{"compound": "near-interface O vacancy complexed with 2 H atoms at a-Al₂O₃/monolayer WSe₂", "system": "1.7 Å into the a-Al₂O₃ from interface 1", "method": "r2SCAN+rVV10", "remark": "one site in one model; one charge is only metastable; includes a wider rearrangement of the stack; the same calculation in HSE06 missed its lab check", "transition level above valence band of monolayer WSe2 (+1/0) [eV]": -0.10}